Crystal; System; Theory; Remark; Result
the aqueous cleavage of the Si-O bond of SiF2-O in the ring SiF2O(SiH2O) (a cluster model of strained SiO2) by water (helped by H3PO4); 3 further explicit waters, etchant at 1 mol/L, associative path; LC-ωPBE-D3(BJ)/SMD//B3LYP-D4; "this method missed its lab check; rough, as its top isn't a saddle"; "overall free-energy barrier ΔG‡ (25 °C, largest climb from the reactants or any earlier minimum) 28.3 kJ/mol; log10 of the reaction rate per bond in 1/s from the Eyring equation at 25 °C with 1 M etchant 7.8"
monoclinic ZrO2; N interstitial defect, total magnetic moment 0 μB for q = +3 and 1 μB for q = +2; HISS; such values missed their lab check; "reorganisation energy λ for q = +3, starting at the q = +2 equilibrium geometry 1.44 eV; electron–phonon coupling strength (Huang–Rhys factor) in charge state +3, from the geometry of charge state +2 27; ħω_eff, charge state q = +3, along the +3/+2 configuration coordinate 50 meV; reorganisation energy λ for q = +2, starting at the q = +3 equilibrium geometry 1.50 eV; electron–phonon coupling strength (Huang–Rhys factor) in charge state +2, from the geometry of charge state +3 29; ħω_eff, charge state q = +2, along the +3/+2 configuration coordinate 48 meV"
trivalent Si center back-bonded to two Si atoms and one O atom near the Si(001)/SiO2 interface; 1.2 Å into the Si from interface 1, total charge 0, reaction: Si-F + H2O → Si-OH + HF; DFT (r2SCAN); "one path at one site in one model; not checked against measurements"; "energy of the initial state with respect to a lone neutral passivated site and a free H2O molecule -0.47 eV; ΔETS relative to a lone neutral passivated DB and H2O gas 1.08 eV; energy of the final configuration relative to an isolated uncharged passivated centre and one H2O molecule in vacuum -0.02 eV"
otherwise H-covered GaN(0001); "reaction H2O(g) + C2H5* → OH* + C2H6(g) (exchange with a surface group; the molecule's H atom bonds to the surface group's C atom, and the rest of the molecule stays on the surface) at a surface Ga atom, H on three top atoms in four, a neighbouring Ga bears H, 1.05 nm² cell"; r²SCAN+rVV10; not checked against measurements; "ΔE‡ (from the adsorbed state) 0.94 eV; saddle-point energy relative to the separated reactants -0.46 eV; reverse barrier height with respect to the products in their adsorbed state 0.60 eV"